DFT results

| Compound | Symmetry | Theory | V/N [A^3/atom] |
|---|---|---|---|
| Ca3MgS4 | Cmmm | r2SCAN | 22 |